Formula  Symmetry  Case  Functional  Remark  Result
ZrRuFeSn  P42/mmc  -  hybrid DFT (HSE06)  -  calculated bandgap 1.14 eV
MgCo2AsP  Fmm2  Fmm2 order  HISS  -  density of states N(E) averaged over approximately E_F ± 0.4 eV 0.128 states/eV per atom; degree of spin polarisation around E_F 61.29 %; maximum spin magnetic moment on a single atom 1.555 μB
Sc6Te2S  #12  -  DFT (r2SCAN)  doubtful: it includes the strain energy of another functional's geometry  ΔE_f -1.11 eV atom⁻¹
aluminum nickel oxide (AlNiO3)  #161  in the TiNiO3 lattice  hybrid DFT (HSE06)  -  calculated bandgap 0.00 eV